DFT results

| crystal | symmetry | case | functional | remark | E_f [eV] |
|---|---|---|---|---|---|
| As3 Sc8 Se1 Te3 | #166 | neutral antisite Se on the As sublattice, 30-atom cell, from the pure elements | PBEsol | - | -0.4 |
| NbCoNiAl | F-43m | neutral Ni vacancy, 32-atom cell, from the pure elements | HSE06 | doubtful: it includes the strain energy of another functional's geometry | 0.8 |
| Cl6 K2 S1 | #225 | neutral antisite Cl on the S sublattice, 36-atom cell, from the pure elements | MS-PBEl | doubtful: it includes the strain energy of another functional's geometry | 3.2 |
| S4 Se1 Te1 Zn6 | #8 | neutral Se interstitial, 36-atom cell, from the pure elements | HSE06 | doubtful: it includes the strain energy of another functional's geometry | 2.5 |
| Au1 Ni3 Sb8 | #148 | neutral antisite Sb on the Ni sublattice, 48-atom cell, from the pure elements | HSE06 | doubtful: it includes the strain energy of another functional's geometry | 1.6 |
| Ge5 Nb1 Si3 Ti3 | #3 | neutral missing Ti atom (next to 5 Ge, 2 Nb, 5 Si and 2 Ti), 36-atom cell, from the pure elements | PBEsol | - | 3.8 |
| CsRb2Ag3As2 | R-3m | neutral As vacancy, 32-atom cell, from the pure elements | PBEsol | doubtful | 2.5 |
| Au1 Bi3 Cu5 Sn3 | #156 | neutral antisite Au on the Sn sublattice (site 2 of 3), 36-atom cell, from the pure elements | AM05 | doubtful: it includes the strain energy of another functional's geometry | 0.6 |
| C4 Cu1 K3 N4 | #161 | neutral missing N atom (site 1 of 2), 24-atom cell, from the pure elements | MS0 | doubtful: it includes the strain energy of another functional's geometry | 5.7 |
| La3P2 | R-3m | neutral P vacancy, 35-atom cell, P-rich | SevenNet-l3i5 (machine-learned potential) | - | 3.6 |
| Al4 Ba2 Ga1 Si3 | #115 | neutral missing Al atom (site 3 of 3), 40-atom cell, from the pure elements | HSE06 | doubtful: it includes the strain energy of another functional's geometry | 0.7 |
| As3 Be4 Rb1 | #123 | neutral missing Rb atom, 32-atom cell, from the pure elements | LDA | doubtful: it includes the strain energy of another functional's geometry | 2.2 |